DFT results

According to PBE, alpha-Bi2Pd(001) surface (16.8 Å film) has an average distance from each atom to its closest neighbor of 2.851 Å, a separation of the film's two opposite outermost atomic planes of 14.48 Å and a shortest nearest-neighbor distance of 2.813 Å.
At the PBEsol level, magnesium metagermanate(100) surface [C2/m] (18.5 Å film) shows an average distance from each atom to its closest neighbor of 1.810 Å, a separation of the film's two opposite outermost atomic planes of 18.37 Å and a shortest nearest-neighbor distance of 1.718 Å.